{"formula": "titanium nitride", "sg": "Fm-3m, no. 225", "case": "vanadium on a titanium site at a coherent twin boundary on (111) passing through the cation plane", "xc": "RPBE on r2SCAN geometries", "remark": "not checked against measurements", "segregation energy (on the site nearest the fault plane, negative if bound) [eV]": -0.080, "segregation energy (on the site near the fault that is lowest in r2SCAN, but not in this method, negative if bound) [eV]": 0.037}
{"formula": "cadmium selenide", "sg": "P6₃mc, no. 186", "case": "Te replacing Se at the I_2 fault, (0001) plane,, charge 0", "xc": "HSE06 on r2SCAN geometries (VASP)", "remark": "not checked against measurements", "segregation energy (on the site nearest the fault plane, negative if bound) [eV]": -0.011}
{"formula": "Zn_Al in NiAl(100) (Al termination, depth 2.9 Å)", "xc": "RPBE on rescaled rev-vdW-DF2 geometries", "remark": "the same calculation in rev-vdW-DF2 missed its lab check on pure metals", "segregation energy (from the like site 5.7 Å deep, negative if this site is favored) [eV]": -0.10}
{"formula": "Mo substituting for one Co atom at a depth of 1.9 Å in Co/Si-terminated CoSi₂(110)", "case": "Mo relaxes off the site", "xc": "RPBE on rescaled rev-vdW-DF2 geometries", "remark": "the same calculation in rev-vdW-DF2 missed its lab check on pure metals; metastable, as the impurity lies lower away from the site; reference state: metastable, as the impurity lies lower away from the site", "segregation energy (from the like site 3.8 Å deep, negative if this site is favored) [eV]": -0.29}
{"formula": "platinum", "sg": "Fm-3m, no. 225", "case": "Sb substituting for Pt at the unstable stacking fault for 1/6[11-2] slip on (111)", "xc": "r2SCAN", "remark": "not checked against measurements", "segregation energy (on the site nearest the fault plane, negative if bound) [eV]": -0.200, "change in the fault energy per 1% of sites (estimated for a dilute random solution) [mJ/m²]": -9.9}